oxygen interstitial close to the amorphous HfO₂/amorphous Al₂O₃ interface, d = 1.7 Å from interface 1 into a-Al₂O₃, first shell: 2 Al / 1 Hf (charge +2), 3 Al (charge -2); HISS (remark: one site in one model; includes a wider rearrangement of the stack; its depth differs with its charge; the same calculation in HSE06 missed its lab check); ε(0/-2) − E_VBM, a-HfO₂: 2.64 eV
O-site N near the a-HfO₂/a-SiO₂ interface, 1.3 Å from interface 1 in a-HfO₂, coordinated by 3 Hf; TASK (remark: one site in one model; a metastable level in HSE06; includes a wider rearrangement of the stack; an unsure charge correction; the same calculation in HSE06 missed its lab check); ε(+3/+2) − E_VBM, a-HfO₂: 0.89 eV